DFT results

crystal  case  theory  remark  lower limit of the common logarithm of the W(110)-to-Si$_3$N$_4$ uptake-rate ratio at 250 °C  lower limit of the common logarithm of the W(110)-to-Si$_3$N$_4$ uptake-rate ratio at 400 °C  maximum log10 ratio of uptake rates, W(110) over Si$_3$N$_4$, at 250 °C (upper bound)  maximum log10 ratio of uptake rates, W(110) over Si$_3$N$_4$, at 400 °C (upper bound)
bare W(110) vs. amorphous Si$_3$N$_4$ (4.3 nm⁻² NH$_2$, 4.3 nm⁻² NH)  initial uptake of MoOF4 after the inhibitor acetic acid (100 Pa; a layer with a one-molecule gap in each cell wherever it stays), at 10 Pa precursor  transition-state theory on rev-vdW-DF2//r2SCAN+rVV10 (no better than guessing on published processes)  this method missed its lab check on sticking probabilities; first steps on ideal surfaces, not a film's selectivity; one patch of a glass that a learned potential made; the limits are for a further step that takes 1 s or no time; the slab has a lower form; this approach missed its lab check on selectivity; uptake on Si3N4 may be too low; uptake on W(110) is rough  -0.7  -3.6  4.9  4.7